Calculated properties

| Crystal | Space group | Case | Functional | Remark | Result |
|---|---|---|---|---|---|
| InAlSb2 | P-4m2, #115 | - | r2SCAN+rVV10 | - | bulk modulus 52 GPa |
| RbAu3PI | P3m1 | +4.5% shear strain between [11-20] and [0001] | PBEsol | - | energy relative to the unstrained cell 2.023 meV/atom; shear stress 0.466 GPa |
| Ga2Al3P5 | I-4m2, #119 | at 4.5 GPa | PBE | - | change in volume -4.906 % |
| TiSe2 | - | freestanding sheet | PBEsol | - | density of states within about 0.2 eV of the Fermi level 0.310 states/eV per atom; mean in-plane Young's modulus of the sheet 61.42 N/m |
| GaAlP2 | Pmc21, #26 | - | r2SCAN | - | electron effective mass 0.31 electron masses |
| α-BeCl2 | Ibam, #72 | +1% biaxial strain in the (100) plane | r2SCAN+D3(BJ) | - | hole mass (harmonic mean over directions) 2.899 m_e; energy relative to the unstrained cell 0.632 meV/atom; mean in-plane stress, positive in tension 0.462 GPa |
| CdHgSTe | P3m1 | - | PBE | without LO-TO splitting | highest zone-center phonon 239 cm⁻¹ |
| HfZr2SnS8 | C2/m | - | PET-OMAD-S (machine-learned potential) | - | shear modulus (Hill average) 25.47 GPa; Young's modulus (Hill average) 63.28 GPa |